DFT (PBEsol) gives D022 VPt₃ (space group I4/mmm) (spins alternating (110) planes) a density of 18.33 g/cm³ and a mean distance to the nearest neighbour of 2.716 Å.